Computed values

baddeleyite-type HfO2, point defect Ir_Hf, charge 0, spin 1/2, about C1 symmetry, nucleus: O with 1 Ir at 1.94 Å and 2 Hf at 2.06 to 2.16 Å, 1.94 Å from the atom with the most spin / HSE / smallest-magnitude principal value of the ¹⁷O hyperfine tensor: 4.70 MHz / ¹⁷O HFC principal value Aii (second largest in magnitude): 8.30 MHz / ¹⁷O principal hyperfine coupling constant (largest in magnitude): -34.5 MHz / core-polarization contribution to the ¹⁷O isotropic hyperfine coupling constant: 9.27 MHz
HfZrO4 (Pc), Sc on Hf's site next to interstitial H, polar orthorhombic phase, Hf and Zr in alternate (001) planes, charge +1, spin 1/2, about C1 symmetry, nucleus: O with 2 Hf at 2.02 to 2.23 Å and 1 Zr at 2.17 Å, 2.57 Å from the atom with the most spin / HSE / smallest-magnitude principal value of the ¹⁷O hyperfine tensor: -0.06 MHz / ¹⁷O HFC principal value Aii (second largest in magnitude): 0.24 MHz / ¹⁷O principal hyperfine coupling constant (largest in magnitude): -47.5 MHz / core-polarization contribution to the ¹⁷O isotropic hyperfine coupling constant: 13.4 MHz
α-Al2O3 (R-3c), nearest-neighbor Zn_Al–C_O pair, charge +2, spin 1/2, about C1 symmetry, nucleus: O with 1 C at 1.42 Å and 3 Al at 1.90 to 2.16 Å, 1.42 Å from the atom with the most spin / HSE / smallest-magnitude principal value of the ¹⁷O hyperfine tensor: 3.62 MHz / ¹⁷O HFC principal value Aii (second largest in magnitude): 5.20 MHz / ¹⁷O principal hyperfine coupling constant (largest in magnitude): -37.2 MHz / core-polarization contribution to the ¹⁷O isotropic hyperfine coupling constant: 9.57 MHz
baddeleyite (ZrO2), nearest-neighbor V_O–Nb_Zr pair, charge 0, spin 1/2, on the O site with 4 Zr at a mean 2.21 Å, about C1 symmetry, nucleus: O with 1 Nb at 2.04 Å and 2 Zr at 2.07 to 2.14 Å, 2.04 Å from the atom with the most spin / HSE / smallest-magnitude principal value of the ¹⁷O hyperfine tensor: 5.96 MHz / ¹⁷O HFC principal value Aii (second largest in magnitude): 7.50 MHz / ¹⁷O principal hyperfine coupling constant (largest in magnitude): -7.74 MHz / core-polarization contribution to the ¹⁷O isotropic hyperfine coupling constant: 2.26 MHz